| Formula | Space group | Case | Functional | Remark | Directionally averaged hole effective mass (harmonic mean) [mₑ] |
|---|---|---|---|---|---|
| InAl3P3Sb | Pmm2 | +2% uniaxial strain along [001], other dimensions held | GGA-PBEsol | doubtful | 0.241 |